{"formula": "TbSc4", "sg": "Fmmm, #69", "xc": "PET-OMat-S (machine-learned potential)", "compression modulus [GPa]": 47}
{"formula": "Sc2RhAu", "sg": "P4/mmm, #123", "xc": "HSE", "compression modulus [GPa]": 127}
{"formula": "BaAu2SnSe4", "sg": "I222, #23", "xc": "GGA-PBEsol", "compression modulus [GPa]": 30}
{"formula": "CaAgZnSi2", "sg": "I-4m2, #119", "xc": "HSE", "compression modulus [GPa]": 77}
{"formula": "GaB2As2Sb", "sg": "Imm2, #44", "xc": "GGA-PBEsol", "compression modulus [GPa]": 81}
{"formula": "Ge2AlTaO6", "sg": "R-3m, #166", "xc": "HSE", "compression modulus [GPa]": 149}
{"formula": "BaAl2PbO6", "sg": "R-3", "xc": "HISS", "compression modulus [GPa]": 116}
{"formula": "ZrTi2SnS8", "sg": "P2/m, #10", "xc": "rVV10", "compression modulus [GPa]": 39}